Computed values

Q: What does r2SCAN meta-GGA give for the (101̄1) face of BeZr₄B₇ (#191)?
A: The surface energy is 2.87 J/m2.